## NiSi2, open step along [11-2] on the (111) surface, fluorite structure, unreconstructed, terrace ending in a whole Si-Ni-Si layer, one layer high, from the vicinal (375) surface with terraces 9.5 Å wide, third lowest-energy edge termination in PBEsol at midway chemical potentials, whose least coordinated atom is Ni with 4 neighbours, with 1 fewer Si atom per period than the crystal and its terraces would have
r2SCAN+rVV10 on rescaled PBEsol geometries results
remark: rough, as it depends on the slab's thickness; such dipoles came out smaller than the few measured ones
dipole moment per step-edge period μ_step (positive for a work function decrease): 0.017 D

## TiN (Fm-3m), triangular-microfaceted close-packed step (B step) between Ti-terminated (111) terraces, unreconstructed single-layer step, (221) vicinal, 8.6 Å terraces, lowest-energy PBEsol edge termination at midway chemical potentials, least-coordinated atom Ti with 3 neighbours, 0.67 excess N atoms per period relative to bulk and terraces
RPBE on rescaled PBEsol geometries results
remark: such dipoles came out smaller than the few measured ones
dipole moment per step-edge period μ_step (positive for a work function decrease): 0.410 D